Calculated properties

Compound, Symmetry, Case, Theory, Result
Ga3O3N, "R-3m, #166", -, r²SCAN+rVV10, calculated band gap 2.47 eV
Li2Ba2ThS5, "C2/m, #12", -, r²SCAN+rVV10, net magnetic moment 0.00 μB/atom
MgCd2Se3, "Imm2, #44", -, HSE06, calculated least direct gap 2.16 eV
Ag3Cu3P2S8, "P1, #1", (011) facet, r²SCAN+rVV10, surface energy 0.38 J/m2